{"formula": "Al2Ca2Se5", "sg": "#46", "xc": "DFT-r2SCAN", "remark": "doubtful", "ε∞ (isotropic average)": 6.103, "zero-frequency electronic refractive index (directional average)": 2.470}
{"formula": "B7NP6", "sg": "#119", "xc": "PET-OMAD-S (machine-learned potential)", "Hill-averaged shear modulus GH [GPa]": 119.2, "Young's modulus (Voigt–Reuss–Hill average) [GPa]": 292.0, "elastic stiffness constant C11 [GPa]": 378.4, "elastic stiffness constant C12 [GPa]": 44.47, "elastic stiffness constant C13 [GPa]": 97.86, "elastic stiffness constant C33 [GPa]": 352.3}
{"formula": "Mo2N3V", "sg": "#155", "xc": "DFT-HSE06", "computed energy band gap [eV]": 0.00}
{"formula": "magnesium telluride (MgTe)", "sg": "#136", "case": "P = 2 GPa", "measured": "MgTe (phase not stated) at ambient pressure: band gap = 3.49 eV", "xc": "GW (G₀W₀@r²SCAN)", "computed energy band gap [eV]": 4.10}
{"formula": "Ca2H8PdPt", "sg": "#12", "xc": "BLYP", "formation energy from the elements [eV atom⁻¹]": -0.43}
{"formula": "TaNbCo6", "sg": "Fm-3m", "case": "+3% biaxial strain in the (110) plane, other dimensions held", "xc": "DFT-PBEsol", "electron-phonon resistivity at 300 K [μΩ-cm]": 15.1}
{"formula": "Pt3Se4Te2", "sg": "#156", "case": "[11-20] axis strained uniaxially by -0.8%", "xc": "rVV10", "lowest Γ-point phonon frequency excluding acoustic modes (imaginary reported as negative) [cm⁻¹]": 28.47}
{"formula": "IrNiSn4", "sg": "#123", "xc": "DFT-r2SCAN", "electronic density of states near the Fermi level (within about 0.2 eV) [states/eV per atom]": 0.292, "unscreened plasma energy averaged over polarisation directions [eV]": 5.058, "in-plane Drude plasma frequency [eV]": 5.254, "unscreened plasma frequency along c [eV]": 4.642, "direction-averaged ρλ [10⁻¹⁶ Ω m²]": 17.34, "ρλ figure of merit for basal-plane transport [10⁻¹⁶ Ω m²]": 15.89}
{"formula": "MgSe4V2", "sg": "#12", "xc": "DFT-r2SCAN", "remark": "doubtful: a missing or small moment may come from starting with too little spin, or none", "formation energy from the elements [eV atom⁻¹]": -0.98}
{"formula": "AuBaSbTe3", "sg": "#11", "xc": "DFT-r2SCAN", "formation energy from the elements [eV atom⁻¹]": -0.73}
{"formula": "NbSi2Ta3", "sg": "#42", "case": "keeping the HfTa3Si2 lattice", "xc": "DFT-r2SCAN", "λ": 0.437, "electron mean free path at 300 K [nm]": 4.253}
{"formula": "AlCo3W2", "sg": "#65", "xc": "PET-OMat-S (machine-learned potential)", "lowest Γ-point phonon frequency excluding acoustic modes (imaginary reported as negative) [cm⁻¹]": 40.20}